Simulation summary

Sn4C3Ge (11-20) (P3m1, No. 156), 9.4 Å thick film | PBEsol | ionization energy 4.45 eV